Calculated properties

At the LDA level, PbIn4Te7 (P-3m1) shows an electronic DOS in a window of about ±0.4 eV centered on the Fermi energy of 0.359 states/eV per atom.
According to LAK, Ta3V8W (R3m, rhombohedral) (-1.2% biaxial strain in the (0001) plane) has an electronic DOS in a window of about ±0.4 eV centered on the Fermi energy of 0.708 states/eV per atom.